Simulation summary

r2SCAN+rVV10 predicts that Cu<sub>Sn</sub> in tetragonal SnO has a closest copper–oxygen distance, charge state 0 of 1.99 angstrom and a Cu off-site displacement, q = 0 of 0.77 angstrom. DD-RSH-CAM gives Cu<sub>i</sub> in ceria (CeO<sub>2</sub>) a closest copper–oxygen distance, charge state +3 of 1.83 angstrom, a closest copper–oxygen distance, charge state +2 of 2.01 angstrom and a closest copper–oxygen distance, charge state +1 of 2.32 angstrom. r2SCAN gives interstitial Cu in Dy2O3 (Ia-3) (remark: this charge state isn't settled) a closest copper–oxygen distance, charge state +3 of 2.10 angstrom, a closest copper–oxygen distance, charge state +2 of 2.01 angstrom, a closest copper–oxygen distance, charge state 0 of 1.93 angstrom, a closest copper–oxygen distance, charge state -1 of 2.09 angstrom and a closest copper–oxygen distance, charge state -2 of 2.12 angstrom. HSE06 gives Cu<sub>Hf</sub> in polar orthorhombic HfO<sub>2</sub> (Pca2<sub>1</sub>, no. 29) (remark: this charge state isn't settled) a closest copper–oxygen distance, charge state +5 of 1.77 angstrom and a Cu off-site displacement, q = +5 of 1.07 angstrom. DD-RSH-CAM predicts that Cu<sub>Ba</sub> in tetragonal BaTiO<sub>3</sub> (remark: the perfect host is probably unstable at 0 K) has a closest copper–oxygen distance, charge state +1 of 1.84 angstrom, a Cu off-site displacement, q = +1 of 1.52 angstrom, a closest copper–oxygen distance, charge state 0 of 1.95 angstrom, a Cu off-site displacement, q = 0 of 1.38 angstrom, a closest copper–oxygen distance, charge state -1 of 2.21 angstrom and a Cu off-site displacement, q = -1 of 0.93 angstrom.